Computed values

When a sheet of AuScSSe in P3m1 (1 layer) is calculated with rSCAN (remark: doubtful), the ionization potential is 5.26 eV.

We ran HSE06@PBE on a sheet of InGaSe2 in #160 (3-layer-thick film) (remark: doubtful) and found that its ionization potential is 5.92 eV.

When the (10-10) surface plane of lonsdaleite (C) (H-capped slab of thickness 17.4 Å) is calculated with revPBE, the ionization potential is 2.73 eV.

We ran r2SCAN meta-GGA on the (110) surface plane of GeSiO4 in #20 (film 5.0 angstroms in thickness) and found that its ionization potential is 8.78 eV.

When the (010) surface plane of monoclinic HfO2 in #14 (film 10.3 angstroms in thickness) is calculated with DFT (PBEsol) (remark: doubtful: the cell's symmetry or starting geometry may have kept it from a lower structure), the ionization potential is 3.63 eV.

We ran DFT-LDA on a sheet of Ga2SeS in R3m (3 layers) (remark: doubtful) and found that its ionization potential is 5.37 eV.

When the (11-20) surface plane of SnGe2 in #156 (H-capped slab of thickness 8.5 Å) is calculated with r2SCAN meta-GGA, the ionization potential is 4.61 eV.

We ran TPSS on the (110) surface plane of zinc-blende HgSe (film 6.6 angstroms in thickness) and found that its ionization potential is 5.37 eV. Experimentally, HgSe (F-43m) has an ionisation energy of 5.8 eV (photoelectric threshold).

We ran DFT (PBEsol) on the (110) surface of cubic K2SiF6 in Fm-3m (5.7 Å film) and found that its ionization potential is 8.29 eV.

When the (11-20) surface of Ga2Al3As4Sb in R3m (4.1 Å film) is calculated with DFT (PBE), the ionization potential is 5.34 eV.

When a (110) film of GaN (about 10 Å thick) is calculated with DFT-LDA, the ionization potential is 6.16 eV.

We ran DFT (PBEsol) on the (001) surface plane of Na3AsS4 in #114 (film 14.4 angstroms in thickness) and found that its ionization potential is 5.93 eV.

We ran r2SCAN meta-GGA on the (010) surface of orthorhombic CaCl2 in Pnnm (16.0 Å film) and found that its ionization potential is 8.14 eV.

When a sheet of alpha-SnO in P4/nmm (2 layers) is calculated with r2SCAN+D3(BJ), the ionization potential is 4.70 eV. In the lab, SnO (P4/nmm) shows an ionisation energy of 4.65 eV (film, p-type, measured in air, photoelectron spectroscopy in air).

When the (11-20) surface of Ca3SSe2 in P-6m2 (6.1 Å film) is calculated with HSE06@PBE, the ionization potential is 5.12 eV.

When the (110) surface plane of tetragonal AgInS2 (film 6.3 angstroms in thickness) is calculated with DFT (PBE), the ionization potential is 5.87 eV.